DFT results

| Formula | Symmetry | Case | Method | Remark | Result |
|---|---|---|---|---|---|
| HfMoGe | Pnma | r2SCAN structure, axes b < a < c | r²SCAN with spin–orbit coupling | - | ρλ along the a axis at constant λ 23.5 ×10⁻¹⁶ Ω m²; ρ₀λ product along b (constant mean free path approximation) 29.3 ×10⁻¹⁶ Ω m²; (ρ₀λ)_c, constant mean free path 23.4 ×10⁻¹⁶ Ω m²; resistivity-mean free path product ρλ in the constant-λ approximation (from the orientationally averaged conductivity) 25.1 ×10⁻¹⁶ Ω m² |
| D022 Al3Ti | I4/mmm | D0₂₂ phase | HSE06 | not checked against measurements | ρλ along the a axis at constant λ 14.1 ×10⁻¹⁶ Ω m²; (ρ₀λ)_c, constant mean free path 15.2 ×10⁻¹⁶ Ω m²; direction-averaged ρ₀λ product (constant mean free path approximation) 14.4 ×10⁻¹⁶ Ω m² |
| antiperovskite La3AlN | Pm-3m | geometry optimized at the r²SCAN level | r2SCAN | without dispersion, so weakly bound layers or chains may lie too far apart | resistivity–mean free path product, constant-λ approximation 22.6 ×10⁻¹⁶ Ω m² |
| LaRu2Al2B | P4/mmm | r2SCAN structure | r2SCAN | - | ρλ along the a axis at constant λ 27.3 ×10⁻¹⁶ Ω m²; (ρ₀λ)_c, constant mean free path 19.4 ×10⁻¹⁶ Ω m²; resistivity-mean free path product ρλ in the constant-λ approximation (from the orientationally averaged conductivity) 24.1 ×10⁻¹⁶ Ω m² |
| Li2PtGa intermetallic | F-43m | - | PBEsol | not checked against measurements | resistivity–mean free path product, constant-λ approximation 8.53 ×10⁻¹⁶ Ω m² |
| Rb | Im-3m | geometry optimized at the r²SCAN level | PBEsol | - | resistivity–mean free path product, constant-λ approximation 26.4 ×10⁻¹⁶ Ω m² |
| nickel copper antimonide NiCuSb2 | P-3m1 | geometry optimized at the r²SCAN level | r2SCAN | - | ρλ along the a axis at constant λ 10.3 ×10⁻¹⁶ Ω m²; (ρ₀λ)_c, constant mean free path 15.6 ×10⁻¹⁶ Ω m²; resistivity-mean free path product ρλ in the constant-λ approximation (from the orientationally averaged conductivity) 11.6 ×10⁻¹⁶ Ω m² |
| LiC6 | P6/mmm | - | PBEsol | not checked against measurements | ρλ along the a axis at constant λ 9.47 ×10⁻¹⁶ Ω m²; (ρ₀λ)_c, constant mean free path 37.7 ×10⁻¹⁶ Ω m²; direction-averaged ρ₀λ product (constant mean free path approximation) 12.6 ×10⁻¹⁶ Ω m² |
| zirconium titanium arsenide ZrTiAs | I4/mmm | geometry optimized at the r²SCAN level | LAK | - | ρλ along the a axis at constant λ 13.3 ×10⁻¹⁶ Ω m²; (ρ₀λ)_c, constant mean free path 55.9 ×10⁻¹⁶ Ω m²; resistivity-mean free path product ρλ in the constant-λ approximation (from the orientationally averaged conductivity) 17.8 ×10⁻¹⁶ Ω m² |
| Lu3Pd2Ga9 intermetallic | Immm | r2SCAN-optimized geometry with lattice parameters a < b < c | LAK | - | ρλ along the a axis at constant λ 31.6 ×10⁻¹⁶ Ω m²; ρ₀λ product along b (constant mean free path approximation) 37.4 ×10⁻¹⁶ Ω m²; (ρ₀λ)_c, constant mean free path 44.7 ×10⁻¹⁶ Ω m²; resistivity-mean free path product ρλ in the constant-λ approximation (from the orientationally averaged conductivity) 37.2 ×10⁻¹⁶ Ω m² |
| C15 YPt2 | - | geometry optimized at the r²SCAN level | HSE06 | - | resistivity–mean free path product, constant-λ approximation 17.0 ×10⁻¹⁶ Ω m² |
| CaZn5 intermetallic | P6/mmm | geometry optimized at the r²SCAN level | LAK | - | ρλ along the a axis at constant λ 12.6 ×10⁻¹⁶ Ω m²; (ρ₀λ)_c, constant mean free path 11.4 ×10⁻¹⁶ Ω m²; resistivity-mean free path product ρλ in the constant-λ approximation (from the orientationally averaged conductivity) 12.1 ×10⁻¹⁶ Ω m² |
| TlCuSe2 | I-42d | r2SCAN structure | r2SCAN | its Fermi surface is small, so slight doping could change this greatly; it has a gap, or nearly one, in some functional, so may be no metal | ρλ along the a axis at constant λ 1570 ×10⁻¹⁶ Ω m²; (ρ₀λ)_c, constant mean free path 2080 ×10⁻¹⁶ Ω m²; resistivity-mean free path product ρλ in the constant-λ approximation (from the orientationally averaged conductivity) 1710 ×10⁻¹⁶ Ω m² |
| lutetium copper silicide LuCuSi | P63/mmc | geometry optimized at the r²SCAN level | HSE06 | - | ρλ along the a axis at constant λ 23.6 ×10⁻¹⁶ Ω m²; (ρ₀λ)_c, constant mean free path 62.5 ×10⁻¹⁶ Ω m²; resistivity-mean free path product ρλ in the constant-λ approximation (from the orientationally averaged conductivity) 29.8 ×10⁻¹⁶ Ω m² |
| NaCl-type YAs | - | geometry optimized at the r²SCAN level | r²SCAN with spin–orbit coupling | - | resistivity–mean free path product, constant-λ approximation 104 ×10⁻¹⁶ Ω m² |
| blue gold (AuIn2) | - | - | HSE06 | not checked against measurements | resistivity–mean free path product, constant-λ approximation 11.0 ×10⁻¹⁶ Ω m² |
| Heusler ScCu2Ga | Fm-3m | geometry optimized at the r²SCAN level | r²SCAN with spin–orbit coupling | - | resistivity–mean free path product, constant-λ approximation 13.0 ×10⁻¹⁶ Ω m² |
| C54 TiSi2 | - | r2SCAN-optimized geometry with lattice parameters a < b < c | LAK | - | ρλ along the a axis at constant λ 10.7 ×10⁻¹⁶ Ω m²; ρ₀λ product along b (constant mean free path approximation) 12.0 ×10⁻¹⁶ Ω m²; (ρ₀λ)_c, constant mean free path 13.8 ×10⁻¹⁶ Ω m²; resistivity-mean free path product ρλ in the constant-λ approximation (from the orientationally averaged conductivity) 12.0 ×10⁻¹⁶ Ω m² |
| barium copper arsenide BaCuAs | P63/mmc | geometry optimized at the r²SCAN level | r²SCAN with spin–orbit coupling | without dispersion, so weakly bound layers or chains may lie too far apart; its Fermi surface is small, so slight doping could change this greatly; it has a gap, or nearly one, in some functional, so may be no metal | ρλ along the a axis at constant λ 213 ×10⁻¹⁶ Ω m²; (ρ₀λ)_c, constant mean free path 437 ×10⁻¹⁶ Ω m²; resistivity-mean free path product ρλ in the constant-λ approximation (from the orientationally averaged conductivity) 257 ×10⁻¹⁶ Ω m² |
| rhodium phosphide Rh3P2 | P-4m2 | geometry optimized at the r²SCAN level | HSE06 | the lattice has imaginary phonons at 295 K in one or more functionals | ρλ along the a axis at constant λ 16.7 ×10⁻¹⁶ Ω m²; (ρ₀λ)_c, constant mean free path 14.6 ×10⁻¹⁶ Ω m²; resistivity-mean free path product ρλ in the constant-λ approximation (from the orientationally averaged conductivity) 15.9 ×10⁻¹⁶ Ω m² |
| B2 SrCd | - | geometry optimized at the r²SCAN level | r²SCAN with spin–orbit coupling | - | resistivity–mean free path product, constant-λ approximation 14.1 ×10⁻¹⁶ Ω m² |
| yttrium nickel boride YNi4B | P6/mmm | - | HSE06 | not checked against measurements; this method has a lower state, which isn't used | ρλ along the a axis at constant λ 28.8 ×10⁻¹⁶ Ω m²; (ρ₀λ)_c, constant mean free path 9.65 ×10⁻¹⁶ Ω m²; direction-averaged ρ₀λ product (constant mean free path approximation) 17.3 ×10⁻¹⁶ Ω m² |
| cubic Laves phase NaPt2 | - | geometry optimized at the r²SCAN level | HSE06 | - | resistivity–mean free path product, constant-λ approximation 13.1 ×10⁻¹⁶ Ω m² |
| YNb6Sn6 intermetallic | P6/mmm | geometry optimized at the r²SCAN level | r2SCAN | - | ρλ along the a axis at constant λ 42.5 ×10⁻¹⁶ Ω m²; (ρ₀λ)_c, constant mean free path 64.3 ×10⁻¹⁶ Ω m²; resistivity-mean free path product ρλ in the constant-λ approximation (from the orientationally averaged conductivity) 47.9 ×10⁻¹⁶ Ω m² |